With DFT-r2SCAN, we obtain for orthorhombic In<sub>2</sub>Pu [Cmmm, #65] (+2.25% isotropic strain within the (100) plane) (remark: not the ground state; doubtful: it relaxed to a cell whose proportions differ from the given one's by over 8%) a net spin moment of 0.00 μ_B/atom.
Calculations on orthorhombic Al<sub>2</sub>Fe<sub>3</sub>Mn [Cmmm, #65] (pressure: 8 GPa) with DFT-PBEsol yield a net spin moment of 0.24 μ_B/atom.
Calculations on hexagonal AlMnNb [P6<sub>3</sub>/mmc, #194] (↑↓↑↓ spin stacking of (0001) planes) with DFT-HSE06 yield a net spin moment of 0.00 μ_B/atom.
With LDA+U, we obtain for monoclinic CoSr<sub>2</sub>N<sub>2</sub>O<sub>8</sub> [C2/m, #12] a net spin moment of 0.23 μ_B/atom.
With DFT-PBEsol, we obtain for rhombohedral FeLa<sub>2</sub>LiO<sub>6</sub> [R-3, #148] (uniaxially strained by +1.5% along [0001], zero transverse strain) (remark: not the ground state) a net spin moment of 0.30 μ_B/atom.
With DFT-r2SCAN, we obtain for monoclinic MoV<sub>2</sub>SrO<sub>8</sub> [C2/m, #12] (-0.75% isotropic strain within the (010) plane) a net spin moment of 0.17 μ_B/atom.
With AM05, we obtain for tetragonal Ni<sub>3</sub>Pt<sub>4</sub>Pd [I4/mmm, #139] a net spin moment of 0.48 μ_B/atom.
With DFT-r2SCAN, we obtain for rhombohedral CoPb<sub>2</sub>TeO<sub>6</sub> [R-3, #148] (uniaxially strained by +3.6% along [0001], zero transverse strain) a net spin moment of 0.30 μ_B/atom.
With DFT-r2SCAN, we obtain for rhombohedral CrPbF<sub>6</sub> [R-3m, #166] a net spin moment of 0.25 μ_B/atom.
With DFT-PBEsol, we obtain for Fe2Co2Ni5 [C2/m] a net spin moment of 1.28 μ_B/atom.
Calculations on rhombohedral MoSc<sub>2</sub>S [R-3m, #166] with r²SCAN+SOC yield a net spin moment of 0.35 μ_B/atom.
With DFT-HSE06, we obtain for rhombohedral RhLa<sub>2</sub>CaO<sub>6</sub> [R-3, #148] (-2.25% isotropic strain within the (0001) plane) a net spin moment of 0.10 μ_B/atom.